Formula & Case & Method & Remark & Result \\
\hline
perovskite CaTiO3 with 2 La for Ca and 2 Ga for Ti in 8 formula units & one quasi-random cell, stress-free, space group Pm, pseudocubic axes a ≤ b ≤ c, single domain at 0 K and fixed strain & DFT-LDA & the same calculation in r2SCAN+rVV10 missed its lab check; the perovskite cell's tilts and polarity may come from its cation order; the cell is polar, so this may be a frozen ferroelectric's response; r2SCAN+rVV10 overestimates undoped CaTiO3's permittivity & effective k value along b over ±1 MV/cm 98.0; polarization change ΔP along b under a field of 1 MV/cm applied in the stiffer sense 8.21 μC/cm2; energy stored per unit volume in a 1 MV/cm field along the stiffer of the ±b directions 3.54 J/cm³; change in polarization on applying 1 MV/cm along the softer of the ±b directions 8.97 μC/cm2; dielectric energy density at 1 MV/cm applied in the more easily polarised sense of the b axis 3.85 J/cm³ \\
rutile-phase TiO$_{2}$ & (110) film clamped to the lattice of WO2, space group Imma, the ideal rutile cell's axes a ≤ b, single domain at 0 K and fixed strain & DFT-LDA & the same calculation in r2SCAN+rVV10 missed its lab check; undoped rutile TiO2 comes out much too soft & large-signal ε$_{r}$ (E ⊥ film plane, ±1 MV/cm) 57.5; through-thickness polarization induced by a 1 MV/cm field 5.00 μC/cm2; volumetric energy storage density (ESD) at 1 MV/cm applied across the film thickness 2.48 J/cm³ \\
anatase TiO2 with 2 La for Ti and 1 O vacancy in 16 formula units & lowest arrangement found, stress-free, space group Pm, the ideal anatase cell's axes a ≤ b, single domain at 0 K and fixed strain & DFT-LDA & the same calculation in r2SCAN+rVV10 missed its lab check; the anatase cell is partly reconstructed; functionals give different space groups; the cell is polar, so this may be a frozen ferroelectric's response & dielectric constant along a between fields of ±1 MV/cm 67.4; ΔP$_{a}$ at E = 1 MV/cm 5.88 μC/cm2; a-axis stored energy density U at 1 MV/cm 2.70 J/cm³ \\
SrTiO$_{3}$ crystallized in a perovskite lattice & (001) film clamped to the lattice of SrMoO3, space group Ima2, pseudocubic axes a ≤ b, single domain at 0 K and fixed strain & GGA-PBEsol & the same calculation in r2SCAN+rVV10 missed its lab check; the cell is polar, so this may be a frozen ferroelectric's response; omits the quantum motion that keeps real SrTiO3 non-polar & large-signal ε$_{r}$ (E ⊥ film plane, ±1 MV/cm) 124; through-thickness polarization induced by a 1 MV/cm field 10.91 μC/cm2; volumetric energy storage density (ESD) at 1 MV/cm applied across the film thickness 5.05 J/cm³ \\